Q: What does HSE06+rVV10 on r2SCAN+rVV10 geometries give for single Au atom on freestanding pristine hexagonal bilayer SiO₂ (remark: the same calculation in r2SCAN+rVV10 missed its lab check)?
A: The binding energy at the most stable site, relative to the free atom (positive = bound) is 0.37 eV and the relative energy of the permeation transition state (reference: isolated atom) is 0.46 eV.

Task: estimate the r2SCAN+rVV10 result for one B atom on free-standing pristine monolayer h-BN (remark: barely checked against measurements).
Answer: binding energy at the most stable site (relative to the free atom, positive if bound) 0.63 eV

Q: What does RPBE on r2SCAN+rVV10 geometries give for a single Ir adatom on free-standing monolayer h-BN with an H-terminated six-atom ring vacancy (6 rim atoms, one H each) (remark: the same calculation in r2SCAN+rVV10 missed its lab check; a lower state that displaces an atom of the sheet isn't counted)?
A: The binding energy at the most stable site, relative to the free atom (positive = bound) is 0.64 eV and the relative energy of the deepest site (zero: adatom on pristine sheet) is -0.41 eV.

Q: What does r2SCAN+rVV10 give for single Pb atom on suspended single-layer 1H-WS₂ with one V_S in the top face (remark: this method missed its lab check)?
A: The binding energy at the most stable site, relative to the free atom (positive = bound) is 2.96 eV, the relative energy of the permeation transition state (reference: isolated atom) is 5.83 eV, the most favorable site energy measured from bulk lead is 0.14 eV, the energy change on moving one Pb atom from the bulk to the transition state for crossing the sheet is 8.93 eV, the relative energy of the deepest site (zero: adatom on pristine sheet) is -2.01 eV and the ETS for penetration vs. adatom on the pristine sheet is 6.78 eV.

Task: estimate the RPBE on rescaled r2SCAN geometries result for the H_i–S_Cu defect pair in Cu (copper) (#225) (108-atom host supercell, defects separated by 2.49 Å, no host atom adjacent to both, 5 copper atoms next to the hydrogen) (remark: not checked against measurements).
Answer: E_bind (> 0 attractive, < 0 repulsive) 0.021 eV

Q: What does rev-vdW-DF2 on r2SCAN+rVV10 geometries give for single Ir atom on suspended single-layer 1H-MoTe₂ with one V_Te in the top face (remark: the same calculation in r2SCAN+rVV10 missed its lab check)?
A: The binding energy at the most stable site, relative to the free atom (positive = bound) is 6.83 eV, the relative energy of the permeation transition state (reference: isolated atom) is -3.68 eV, the relative energy of the deepest site (zero: adatom on pristine sheet) is -3.17 eV and the ETS for penetration vs. adatom on the pristine sheet is -0.02 eV.

Task: estimate the PBEsol on rescaled r2SCAN geometries result for the Al-Al pair (Al on Mo's site) in Mo (Im-3m) (108-site supercell) (remark: the same calculation in r2SCAN missed its lab check on indium's pairs in Cu and Ag; may not be converged with the k-mesh).
Answer: E_bind for the most energetically favourable geometry found (positive if bound) 0.031 eV

Q: What does r²SCAN give for the Ti_Al + O_i defect complex in Al (aluminum) (#225) (108-site supercell, pair separation 3.48 Å, 2 common host neighbors, O coordinated by 4 Al) (remark: not checked against measurements; the interaction reaches far, so further shells and periodic images may matter)?
A: The E_bind (> 0 attractive, < 0 repulsive) is -0.083 eV.

Task: estimate the r2SCAN+rVV10 result for lone Mo atom on a substrate-free pristine 1T-TiS₂ single layer (remark: this method missed its lab check).
Answer: binding energy at the most stable site, relative to the free atom (positive = bound) 4.56 eV, relative energy of the permeation transition state (reference: isolated atom) -2.75 eV, most favorable site energy measured from bulk molybdenum 1.44 eV and energy change on moving one Mo atom from the bulk to the transition state for crossing the sheet 3.25 eV

Q: What does r2SCAN+rVV10 give for single Ga atom on freestanding 1H-WS₂ monolayer with an S divacancy formed by removing the top and bottom S atoms of one column (remark: this method missed its lab check)?
A: The binding energy at the most stable site, relative to the free atom (positive = bound) is 2.22 eV, the relative energy of the permeation transition state (reference: isolated atom) is 1.38 eV, the most favorable site energy measured from bulk gallium is 0.81 eV, the energy change on moving one Ga atom from the bulk to the transition state for crossing the sheet is 4.41 eV, the relative energy of the deepest site (zero: adatom on pristine sheet) is -1.26 eV and the ETS for penetration vs. adatom on the pristine sheet is 2.34 eV.

Task: estimate the HSE06+rVV10 on r2SCAN+rVV10 geometries result for one Cu atom on free-standing monolayer 1H-MoTe2 with O in place of one Te of the upper face (remark: the same calculation in r2SCAN+rVV10 missed its lab check).
Answer: binding energy at the most stable site, relative to the free atom (positive = bound) 1.68 eV, relative energy of the permeation transition state (reference: isolated atom) -0.69 eV, relative energy of the deepest site (zero: adatom on pristine sheet) -0.18 eV and ETS for penetration vs. adatom on the pristine sheet 0.80 eV

Task: estimate the r2SCAN+rVV10 result for single Ru atom on a freestanding h-BN monolayer with a tetravacancy made by removing one nitrogen atom and its three nearest neighbours (remark: this method missed its lab check).
Answer: binding energy at the most stable site, relative to the free atom (positive = bound) 8.73 eV, most favorable site energy measured from bulk ruthenium -2.06 eV and relative energy of the deepest site (zero: adatom on pristine sheet) -7.84 eV